Simulation summary

Be$_{\mathrm{Hf}}$ in monoclinic hafnium(IV) oxide (space group P2$_1$/c, #14) (charge -1, spin 1/2, about C1 symmetry, nucleus: Hf with 7 O at 2.03 to 2.20 Å, 2.19 Å from the atom with the most spin) was studied in HSE06 hybrid DFT (remark: this charge is never the stable one; the isotropic part lacks core polarization), where its principal ¹⁷⁷Hf hyperfine value (smallest in size) equals -21.2 MHz, its principal ¹⁷⁷Hf hyperfine value (middle in size) equals -22.7 MHz and its principal ¹⁷⁷Hf hyperfine value (largest in size) equals -24.3 MHz.